Computed values

PBEsol run on amorphous InGaZnO4 surface carrying 6.9 × 10¹⁴ OH/cm², band of the bend of OH bonded to Ga (the lower in wavenumber of 2 such; one mode per cell) at the reacting site before the step O-H* + O-ZnEt* → (O)2Zn* + C2H6 (earlier: ZnEt2 binds at O-H and loses Et as C2H6), lateral cell size 1.2 nm² (remark: not checked against measurements; one small patch, and a learned potential made the glass) finished: IR intensity per cell with the field normal to the surface = 17 km/mol
rev-vdW-DF2 run on α-cristobalite SiO2(101) with 4.9 single silanols per nm², band of the bend of OH bonded to Si (mixed with the Si-O stretch of OH bonded to Si; motion of the slab's own bonds; one mode per cell) at the reacting site before the step O-H* + Hf(MeCp)2Me(OMe) → O-Hf(MeCp)2Me* + MeOH, 1.6 nm² cell (remark: not checked against measurements) finished: IR intensity per cell with the field normal to the surface = 17 km/mol
PBEsol run on Si(100)-(2×1) with 0.5 ML OH and 0.5 ML H (one of each on every dimer, OH all on one side of the row), band of the O-H stretch of OH bonded to Hf and Si (one mode per cell) at the reacting site before the step O-H* + O-HfCl3* → (O)2HfCl2* + HCl (earlier: HfCl4 binds at O-H and loses Cl as HCl), lateral cell size 1.2 nm² (remark: not checked against measurements; rough, from few k-points) finished: per-cell infrared absorption intensity summed over x and y in the surface plane = 240 km/mol
r2SCAN+rVV10 run on bare Mo(110), band of the rock of CH3 bonded to N (mixed with the antisymmetric N-C stretch of CH3 bonded to N; the 4th highest in wavenumber of 4 such; one mode per cell) at the reacting site before the step NMe2* → MeN=CH2* + H* (earlier: NMe2 is adsorbed alone), 1.1 nm² cell (remark: not checked against measurements) finished: IR intensity per cell with the field normal to the surface = 0.0 km/mol
rev-vdW-DF2 run on Ge(100)-(2×1) with 0.5 ML SH and 0.5 ML H (one of each on every dimer, SH all on one side of the row), band of the Hf-S stretch of S bonded to Ge and Hf (mixed with the Ge-S stretch of S bonded to Ge and Hf; one mode per cell) at the reacting site after the step S-H* + HfCl4 → S-HfCl3* + HCl, lateral cell size 1.3 nm² (remark: not checked against measurements; the product may have lower forms) finished: IR intensity per cell with the field normal to the surface = 0.2 km/mol
PBEsol run on hydroxylated (111) surface of bixbyite In2O3 with a bridging OH density of 3.4 nm⁻², band of the O-H stretch of hydrogen-bonded OH bonded to three In (one mode per cell) at the reacting site after the step O-H* + HfCl4 → O-HfCl3* + HCl, lateral cell size 1.8 nm² (remark: not checked against measurements; the product may have lower forms) finished: IR intensity per cell with the field normal to the surface = 220 km/mol
PBEsol run on Cu(111) (clean), band of the antisymmetric Ru-C stretch of CH bonded to two C and Ru (2 modes per cell) at the reacting site after the step RuCp2 → Ru(C5H5)* + C5H5*, lateral cell size 0.9 nm² (remark: not checked against measurements; the product may have lower forms) finished: IR intensity per cell with the field normal to the surface = 0.1 km/mol
PBEsol run on amorphous Si3N4 with 4.3 NH2 and 4.3 NH per nm², band of the wag of NH2 bonded to Si (one mode per cell) at the reacting site before the step N-H* + SiMe3(NMe2) → N-SiMe3* + HNMe2, 1.2 nm² cell (remark: not checked against measurements; one small patch, and a learned potential made the glass; less sure, as it couples to atoms that were held; rough, from few k-points) finished: per-cell infrared absorption intensity summed over x and y in the surface plane = 240 km/mol
r2SCAN+rVV10 run on aminated monoclinic HfO2(001) with surface densities of 3.8 bridging NH2/nm² and 3.8 bridging OH/nm², band of the umbrella of CH3 bonded to Si (3 modes per cell) at the reacting site after the step N-H* + SiMe3(NMe2) → N-SiMe3* + HNMe2, lateral cell size 1.1 nm² (remark: not checked against measurements; the product may have lower forms) finished: IR intensity per cell with the field normal to the surface = 12 km/mol
PBEsol run on Ru(0001) (clean), band of the symmetric C-H stretch of CH2 bonded to C and S (one mode per cell) at the reacting site after the step EtSH → SEt* + H* (EtSH dissociates at a bond to H), lateral cell size 1.0 nm² (remark: not checked against measurements; the product may have lower forms) finished: IR intensity per cell with the field normal to the surface = 0.1 km/mol
r2SCAN+rVV10 run on hydroxyl-terminated α-Al2O3(0001) (15.3 μ-OH/nm²), band of the antisymmetric deformation of CH3 bonded to Si (6 modes per cell) at the reacting site before the step O-SiMe3* + Al2Me6 → O-Al2Me5* + SiMe4 (earlier: SiMe3(NMe2) binds at O-H and loses NMe2 as HNMe2), lateral cell size 1.4 nm² (remark: not checked against measurements) finished: IR intensity per cell with the field normal to the surface = 9.7 km/mol